[HISS] V_O in a-InGaZnO4 (cooling rate 270 K/ps) (remark: a learned potential made the glass; not checked against measurements): σ[ε(+2/0)] over samples, each charge at its lowest-energy site = 0.25 eV
[HSE06 (relaxed in HSE06)] interstitial hydrogen in amorphous In2O3 (remark: a learned potential made the glass; not checked against measurements; the RPA puts such levels lower in energy; some of its traps are shallow in r2SCAN, and may ionise in a larger cell): σ[ε(+1/-1)] over samples, each charge at its lowest-energy site = 0.18 eV
[HISS] interstitial H in amorphous In-Ga-Zn-O with an In:Ga:Zn atomic ratio of 1:3:2 (remark: a learned potential made the glass; not checked against measurements; some of its traps are shallow in r2SCAN, and may ionise in a larger cell): σ[ε(+1/-1)] over samples, each charge at its lowest-energy site = 0.16 eV
[HSE06] V_O in a-In-Ga-Zn-O (In:Ga:Zn = 2:1:3) (remark: a learned potential made the glass; not checked against measurements; the RPA puts such levels lower in energy; some of its traps are shallow in r2SCAN, and may ionise in a larger cell): σ[ε(+2/0)] over samples, each charge at its lowest-energy site = 0.17 eV
[HISS] V_O in a-In-Ga-Zn-O (In:Ga:Zn = 2:1:1) (remark: a learned potential made the glass; not checked against measurements): σ[ε(+2/0)] over samples, each charge at its lowest-energy site = 0.14 eV
[HISS] H_i in a-In-Ga-O (In:Ga = 1:1) (remark: a learned potential made the glass; not checked against measurements): between-sample standard deviation of the +1/-1 thermodynamic transition level, with each charge state at its energetically most favorable site and the -1 state restricted to the hydride = 0.09 eV
[r2SCAN] interstitial H in amorphous In-Ga-Zn oxide (In:Ga:Zn = 2:2:1) (remark: a learned potential made the glass; not checked against measurements; the RPA puts such levels lower in energy): between-sample standard deviation of the +1/-1 thermodynamic transition level, with each charge state at its energetically most favorable site and the -1 state restricted to the hydride = 0.11 eV
[HSE06] interstitial H in amorphous Ga-Zn oxide (Ga:Zn = 1:1) (remark: a learned potential made the glass; not checked against measurements; the RPA puts such levels lower in energy): between-sample standard deviation of the +1/-1 thermodynamic transition level, with each charge state at its energetically most favorable site and the -1 state restricted to the hydride = 0.15 eV, σ[ε(+1/-1)] over samples, each charge at its lowest-energy site = 0.14 eV